DFT results

1. YCoSb2 (P4/nmm), neutral Y vacancy, 32-atom cell: r2SCAN density of states within about 0.4 eV of the Fermi level 0.496 states/eV per atom, spin polarisation near the Fermi level -16.66 %, net spin moment of the cell 10.58 μB, largest spin moment on one atom 1.490 μB
2. Mn5Si3-type Nb₅Si₃: HSE06 density of states within about 0.4 eV of the Fermi level 0.503 states/eV per atom
3. ZrTiTa2Si8 (Amm2): HSE06 density of states within about 0.4 eV of the Fermi level 0.342 states/eV per atom
4. rhombohedral Hf₇C₃ (No. 166), neutral V_C defect (site 2 of 2), 30-atom cell: mTASK density of states within about 0.4 eV of the Fermi level 0.503 states/eV per atom
5. tetragonal AlFeSi (No. 107), neutral Fe_Al defect, 27-atom cell: HSE06 density of states within about 0.4 eV of the Fermi level 0.127 states/eV per atom, spin polarisation near the Fermi level 6.55 %, net spin moment of the cell 10 μB, largest spin moment on one atom 2.402 μB
6. orthorhombic Au₃Mn₂ (No. 69): PBEsol density of states within about 0.4 eV of the Fermi level 0.496 states/eV per atom, largest spin moment on one atom 3.872 μB
7. Ta3W2N5 (Amm2): r2SCAN-L density of states within about 0.4 eV of the Fermi level 0.358 states/eV per atom
8. tetragonal CoFeTi₂Sb₂ (No. 122), neutral V_Ti defect, 24-atom cell: PBEsol (remark: doubtful) density of states within about 0.4 eV of the Fermi level 0.839 states/eV per atom, net spin moment of the cell 0.026 μB, largest spin moment on one atom 1.290 μB
9. tetragonal AlPd₆Ta (No. 123): HISS density of states within about 0.4 eV of the Fermi level 0.148 states/eV per atom
10. tetragonal AlNi₂Ti₂ (No. 127), Co_Ni defect, 1 in 12: HSE12s density of states within about 0.4 eV of the Fermi level 0.461 states/eV per atom
11. monoclinic W₂TaS₆ (No. 8), N_S defect (site 1 of 6), 1 in 30: HSE06+D3(BJ) (remark: doubtful: the average over energy may be far from the value at the Fermi level itself, and can even change the other way) density of states within about 0.4 eV of the Fermi level 0.194 states/eV per atom
12. cubic CrNb (No. 221), neutral V_Nb defect, 32-atom cell: PBEsol density of states within about 0.4 eV of the Fermi level 1.149 states/eV per atom
13. cubic CuNiTe (No. 216), neutral V_Te defect, 24-atom cell: HSE06 density of states within about 0.4 eV of the Fermi level 0.409 states/eV per atom
14. Ti2Ir2NiCuGa2 (P-4m2), neutral Ti-on-Cu antisite, 32-atom cell: GAM density of states within about 0.4 eV of the Fermi level 0.758 states/eV per atom
15. Zr3NiSi3 (C2/m): r2SCAN density of states within about 0.4 eV of the Fermi level 0.460 states/eV per atom
16. rhombohedral FeV₃Nb₂ (No. 166), Zn_Fe defect, 1 in 4: WC density of states within about 0.4 eV of the Fermi level 1.025 states/eV per atom
17. monoclinic NiTi₄Zr₃Si₈ (No. 6): BLYP (remark: doubtful: the average over energy may be far from the value at the Fermi level itself, and can even change the other way) density of states within about 0.4 eV of the Fermi level 0.505 states/eV per atom
18. monoclinic Ti₃NbSi₃Ge (No. 6), neutral V_Si defect (site 2 of 3), 32-atom cell: PBEsol density of states within about 0.4 eV of the Fermi level 0.667 states/eV per atom
19. monoclinic Ru₃LaBa₄O₁₂ (No. 12), Fe_Ru defect (site 1 of 2), 1 in 6: r2SCAN+rVV10 density of states within about 0.4 eV of the Fermi level 0.225 states/eV per atom, spin polarisation near the Fermi level -48.92 %, net spin moment of the cell 11.95 μB, largest spin moment on one atom 1.620 μB
20. hexagonal Fe₆MgP₄ (No. 187), O_P defect (6-fold site), 1 in 12: MS2 (remark: doubtful: the cells may be in different spin or electronic states, so their differences needn't come from the stated change) density of states within about 0.4 eV of the Fermi level 0.456 states/eV per atom, net spin moment of the cell 15.8 μB, largest spin moment on one atom 2.435 μB
21. L12 SnNi₃, Ti_Sn defect, 25% Ti: optB86b-vdW density of states within about 0.4 eV of the Fermi level 0.739 states/eV per atom
22. tetragonal CuNiPtMo₉ (No. 99), W_Mo defect (next to 8 Mo and 4 Ni), 1 in 36: PBEsol density of states within about 0.4 eV of the Fermi level 0.763 states/eV per atom
23. tetragonal AlLaCa₂N (No. 123), neutral Ca_La defect, 30-atom cell: HSEsol+SOC density of states within about 0.4 eV of the Fermi level 0.568 states/eV per atom
24. cubic Sn₇Co₃ (No. 229), neutral V_Sn defect (4-fold site), 40-atom cell: HSE12 density of states within about 0.4 eV of the Fermi level 0.285 states/eV per atom
25. orthorhombic ordered Ta₀.₅Nb₀.₅FeB (No. 38), Co_Fe defect (next to 1 B, 4 Fe, 1 Nb and 4 Ta), 1 in 10: r2SCAN density of states within about 0.4 eV of the Fermi level 0.335 states/eV per atom, spin polarisation near the Fermi level -15.94 %, net spin moment of the cell 21.26 μB, largest spin moment on one atom 2.671 μB
26. triclinic RhIr₅Hf₆ (No. 2), neutral Ir_Hf defect (site 1 of 3), 24-atom cell: LDA density of states within about 0.4 eV of the Fermi level 0.521 states/eV per atom
27. UMn4P2 (P42/mnm): r2SCAN density of states within about 0.4 eV of the Fermi level 1.296 states/eV per atom
28. WNb₃Se₈, neutral V_Se defect (site 3 of 4) in a sheet, 36-atom cell: PBEsol density of states within about 0.4 eV of the Fermi level 0.469 states/eV per atom
29. CuPSe (Pnma): r2SCAN+D3(BJ) density of states within about 0.4 eV of the Fermi level 0.188 states/eV per atom
30. δ-AuSn (P63/mmc), Si substituting for Sn, 12.5% Si: SCAN density of states within about 0.4 eV of the Fermi level 0.349 states/eV per atom
31. Ta7PbW8 (C2/m), close pair: HSE03 density of states within about 0.4 eV of the Fermi level 0.518 states/eV per atom
32. tetragonal Ni₃IrY₂As₄ (No. 115), Pb_As defect (site 1 of 3), 1 in 16: LAK density of states within about 0.4 eV of the Fermi level 0.487 states/eV per atom